Simulation summary

LiVTiSe4 in Cm, (010) surface, 3.5 Å film by HISS (remark: doubtful: this k-mesh is coarse for a metal) => VBM depth below vacuum 6.78 eV
CdZn3Se4 in Pmm2, In substituting for Zn (site 2 of 2), 1 in 12 by r²SCAN => substitution energy 1.47 eV